Simulation summary

[r2SCAN+D3(BJ)] Ba₄Ga₃Ge (barium gallium germanide) (space group #25), neutral V_Ga center (site 1 of 3), 32-atom host supercell: density of states within about 0.4 eV of the Fermi level = 0.779 states/eV per atom
[GGA-PBEsol] Y2Pt3AuAl4 (space group P-4m2), Ni substituting for Pt (4-fold site), 1 in 12: density of states within about 0.4 eV of the Fermi level = 0.606 states/eV per atom
[LDA] U-Fe-Pt-Ga compound U₃Fe₂PtGa₃ (space group #143), Au_Fe center (next to 6 Ga and 3 U), 1-in-6 replacement: density of states within about 0.4 eV of the Fermi level = 1.700 states/eV per atom, spin polarisation near the Fermi level = 22.38 %, net spin moment of the cell = 5.965 μB, largest spin moment on one atom = 0.795 μB
[LDA] RuPdAs (space group F-43m), Ge substituting for As, 1 in 16: density of states within about 0.4 eV of the Fermi level = 0.533 states/eV per atom
[GGA-PBEsol] Hf-Pt-Ga compound HfPt₆Ga (space group #123), neutral V_Pt center (next to 4 Ga and 8 Pt), 32-atom host supercell: density of states within about 0.4 eV of the Fermi level = 0.454 states/eV per atom
[GGA-PBEsol] Sr-Mg-Ag compound SrMg₄Ag₂ (space group #136): density of states within about 0.4 eV of the Fermi level = 0.439 states/eV per atom
[rVV10] U-Co-Pt-Sn compound U₄Co₃PtSn₂ (space group #38): density of states within about 0.4 eV of the Fermi level = 2.046 states/eV per atom, spin polarisation near the Fermi level = 58.67 %, largest spin moment on one atom = 1.529 μB
[GGA-PBEsol] Y₂MnAuC (yttrium manganese gold carbide) (space group #123): density of states within about 0.4 eV of the Fermi level = 0.726 states/eV per atom, largest spin moment on one atom = 2.212 μB